Computed values

S vacancy in K3PaSn2S6 (C2/m) (site 4i at 0.26 0 0.71) was studied in r²SCAN+rVV10 with HSE06 band edges (remark: further charges may be stable), where its transition level above valence band (+2/+1) equals 0.79 eV and its transition level below conduction band (+2/+1) equals 1.27 eV. a Bi2OSe2(102) slab (P4/nmm, #129) (Bi-terminated, with Bi and O beneath, from the bulk band edges) was studied in DFT-HSE06, where its electron affinity equals 3.33 eV. The (110) facet of Sr5Ag2Zn intermetallic (I4/mcm, #140) (Ag-terminated, with 2 Sr beneath and, on the other side, Sr4Ag2-terminated, with Ag beneath) was studied in DFT-r2SCAN, where its mean surface energy equals 0.57 J/m² and its mean tensile surface stress averaged over directions equals 0.1 N/m. A substitutional selenium impurity at the arsenic site (Se_As) in tantalum ruthenium arsenide TaRuAs (F-43m, #216) (growth conditions most conducive to defect formation) was studied in r²SCAN with HSE06 band edges, where its formation energy with Fermi level in mid gap equals 1.13 eV. a C14 Ir2Mg(0001) slab (terminated by half a layer of Mg, with Ir beneath) was studied in DFT-r2SCAN, where its work function equals 4.09 eV. Within r²SCAN with HSE06 band edges, a vacancy on the holmium sublattice (V_Ho) in zircon-type holmium orthoarsenate (growth conditions most conducive to defect formation) (remark: further charges may be stable) is found to have a formation energy with Fermi level at valence band top (charge +1) of 5.92 eV, a formation energy with Fermi level at valence band top (charge 0) of 7.45 eV, a formation energy with Fermi level at valence band top (charge -1) of 8.80 eV, a formation energy with Fermi level at valence band top (charge -2) of 10.32 eV and a formation energy with Fermi level at valence band top (charge -3) of 12.77 eV. a Bi4Sb2S9(11-2) slab (C2/c, #15) (terminated by 3 S, with 3 S and Bi4Sb2 beneath) was studied in r²SCAN+rVV10, where its surface energy equals 0.24 J/m². Within r²SCAN+rVV10, a configurationally random alloy of Cd0.625Rh0.375Se (P6_3mc, #186) (remark: The cell didn't keep the structure that is given, since its atoms moved up to 0.9 Å from their sites, so its values are those of a distorted form) is found to have a volume of 24.3 Å³ per atom. Within DFT-HSE06, the fluorine–hydrogen complex (F_O–H_i) in alpha-aluminium oxide (R-3c, #167) is found to have a metastable transition level above valence band (+2/+1) of 5.91 eV, a metastable transition level below conduction band (+2/+1) of 2.19 eV, a metastable transition level above valence band (+1/0) of 3.95 eV, a metastable transition level below conduction band (+1/0) of 4.16 eV, a metastable transition level above valence band (-1/-2) of 7.17 eV and a metastable transition level below conduction band (-1/-2) of 0.93 eV. The (010) facet of titanium tin oxide Ti3Sn7O20 (Cmmm, #65) (terminated by 5 O, with Ti3Sn7O10 beneath) was studied in DFT-r2SCAN, where its filled surface states above valence top equals 0.42 eV, its empty surface states below conduction bottom equals 0.27 eV and its tensile surface stress averaged over directions equals 0.8 N/m. The (100) surface of Ba2IrO5 (Pnma) (ending in Ba (out of BaIr) over 2 O, O, Ir (out of BaIr) and BaO, from the bulk band edges) was studied in DFT-r2SCAN, where its ionization energy equals 4.55 eV. Within DFT-r2SCAN, the (10-11) facet of barium platinum oxide BaPt2O6 (P-31m, #162) (terminated by 2 O, with Pt beneath) is found to have a moment within spheres of topmost atoms (Pt) of 0.37 μB.